ordered Ge0.5Si0.5O2 (space group I-4) by LAK → E_f -2.40 eV/atom
CsRb3Br4 (space group Pm-3m) by DFT-PBEsol → E_f -1.87 eV/atom
AgSn2 (space group Fm-3m) by PW91 → E_f 0.04 eV/atom
ScAl2N3 (space group I-4m2) by DFT (LDA) → E_f -1.74 eV/atom
CuAl2-type Ta2Ni (space group I4/mcm) by DFT-PBE → E_f -0.23 eV/atom
RuCoGa2 (space group P4/mmm) by DFT-PBE → E_f -0.27 eV/atom
NbSiC2 (space group R3m) by WC (remark: doubtful: it includes the strain energy of another functional's geometry) → E_f 0.10 eV/atom
PtIn2 (space group Fm-3m) by PET-OMat-S (machine-learned potential) → E_f -0.49 eV/atom
double perovskite Ba2MgWO6 (space group Fm-3m) by DFT-PBEsol → E_f -2.84 eV/atom
ZrTiN (space group P4/nmm) by DFT-PBEsol → E_f -1.31 eV/atom
TiAgGa2 (space group P4/mmm) by PET-OMAD-S (machine-learned potential) → E_f -0.33 eV/atom
D022 TaNi3 by DFT-r2SCAN → E_f -0.34 eV/atom